Calculated properties

Compound & Space group & Functional & Harmonic mean of the directional hole effective masses [m_0] & Shear modulus (VRH average) [GPa] & E$_{Hill}$ [GPa] & Elastic stiffness constant C$_{11}$ [GPa] & Elastic stiffness constant C$_{12}$ [GPa] \\
\hline
CdHgZnS$_3$ & P3m1 & DFT (PBE) & 0.195 & 19.53 & 52.51 & 84.10 & 41.21 \\